{"formula": "CsTh2Te6", "sg": "Amm2, no. 38", "xc": "r²SCAN+rVV10", "bulk modulus [GPa]": 33}
{"formula": "KMn2N2", "sg": "I4/mmm, no. 139", "xc": "DFT (r2SCAN)", "largest atomic moment [μB]": 3.04, "magnetisation [T]": 0.00, "size of the spin polarisation at Fermi level [%]": 0.0, "lead of parallel spins over the best other order [meV per magnetic atom]": -282}
{"formula": "URe2Si2", "sg": "I4/mmm, no. 139", "xc": "DFT (r2SCAN)", "remark": "the magnetic order is undecided", "net moment [μB per atom]": 0.44}
{"formula": "CsAg2Sb", "sg": "I41/amd, no. 141", "xc": "DFT (r2SCAN)", "bulk modulus [GPa]": 24}
{"formula": "LiCaC2N", "sg": "Cm, no. 8", "case": "gap: HSE06, wavelength: 589, thickness: 500", "xc": "r²SCAN with independent particles and HSE06's gap, at 589 nm", "refractive index at 589 nm": 2.25, "birefringence at 589 nm": 0.787}
{"formula": "CuSi2O5", "sg": "Cmc21, no. 36", "xc": "r²SCAN+rVV10", "remark": "the magnetic order is undecided", "largest atomic moment [μB]": 0.69, "magnetisation [T]": 0.11, "lead of parallel spins over the best other order [meV per magnetic atom]": -0.3}
{"formula": "NbBr5 (niobium pentabromide)", "sg": "P-1, no. 2", "xc": "HSE06+D3", "energy of formation [eV per atom]": -0.90, "measured": "NbBr5 (phase not stated): formation enthalpy = -556.4 kJ/mol (298 K)"}
{"formula": "Y3Au2Ga9", "sg": "Immm, no. 71", "xc": "DFT (r2SCAN)", "calculated band gap [eV]": 0.00}
{"formula": "InI3 (indium(III) iodide)", "sg": "C2/m, no. 12", "xc": "optB86b-vdW", "energy of formation [eV per atom]": -0.42, "measured": "InI3 (P21/c): formation enthalpy = -238 kJ/mol (298 K)"}
{"formula": "LiIrIn4", "sg": "Cmme, no. 67", "xc": "DFT (r2SCAN)", "energy of formation [eV per atom]": -0.21}
{"formula": "LiCoAsO4 (lithium cobalt arsenate)", "sg": "Pc, no. 7", "xc": "DFT (PBE)", "energy of formation [eV per atom]": -1.32}
{"formula": "ZrP2 (zirconium diphosphide)", "sg": "Pa-3, no. 205", "xc": "DFT (PBE)", "density [g/cm³]": 4.00, "energy above competing phases [meV/atom]": 491, "cohesive energy [eV/atom]": 4.91, "measured": "ZrP2 (Pnma): density = 5.098 g/cm³ (X-ray)"}
{"formula": "VBr3 (vanadium(III) bromide)", "sg": "P-1, no. 2", "case": "bands: r2scan, kelvin: 600", "xc": "r²SCAN+DMFT on the frontier bands at 600 K, paramagnetic", "paramagnet's gap by DMFT on the frontier bands [eV]": 1.9, "paramagnet's lasting local moment along one axis by DMFT on the frontier bands [μB]": 2, "instantaneous local moment along one axis by DMFT on the frontier bands [μB]": 2}
{"formula": "V3Cr4Si2B10", "sg": "Cmmm, no. 65", "xc": "DFT (PBE)", "density [g/cm³]": 5.46, "energy above competing phases [meV/atom]": 15, "cohesive energy [eV/atom]": 6.06, "states at Fermi level [per eV per atom]": 0.40}
{"formula": "LaCdAsO", "sg": "P4/nmm", "xc": "hybrid DFT (HSE06)", "calculated least direct gap [eV]": 1.92}
{"formula": "WSi2 (tungsten disilicide)", "sg": "P63/mmc, no. 194", "case": "no spin", "xc": "DFT (r2SCAN)", "density [g/cm³]": 10.25, "cohesive energy [eV/atom]": 5.23, "states at Fermi level [per eV per atom]": 0.596, "measured": "WSi2 (tetragonal, I4/mmm): density = 9.87 g/cm³ (theoretical density)"}
{"formula": "AgBiTe2", "sg": "R-3m", "xc": "DFT (r2SCAN)", "density [g/cm³]": 8.01, "energy above competing phases [meV/atom]": 22, "cohesive energy [eV/atom]": 2.61, "measured": "AgBiTe2 (room-temperature phase, hexagonal): density = 8.3 g/cm³ (298 K, not thermodynamically stable, X-ray)"}
{"formula": "KVSe2", "sg": "R-3m", "xc": "hybrid DFT (HSE06)", "calculated band gap [eV]": 1.58}
{"formula": "NaCa4Ge3", "sg": "I4/mcm, no. 140", "xc": "DFT (r2SCAN)", "largest atomic moment [μB]": 0.06, "magnetisation [T]": 0.01, "size of the spin polarisation at Fermi level [%]": 27}
{"formula": "Li2FeC", "sg": "P6/mmm, no. 191", "xc": "DFT (r2SCAN)", "shear modulus [GPa]": 47, "Young's modulus [GPa]": 114}
{"formula": "RbAuI3", "sg": "C2/m, no. 12", "xc": "r²SCAN+rVV10", "shear modulus [GPa]": 5, "Young's modulus [GPa]": 14}
{"formula": "Cs3KHgSe3", "sg": "P31c", "xc": "r²SCAN+rVV10", "density [g/cm³]": 4.69, "cohesive energy [eV/atom]": 2.63}
{"formula": "MgRhB", "sg": "P-62m, no. 189", "xc": "DFT (PBE)", "net moment [μB per atom]": 0.00}
{"formula": "Y6CoInSi", "sg": "Immm, no. 71", "xc": "DFT (r2SCAN)", "energy of formation [eV per atom]": -0.43}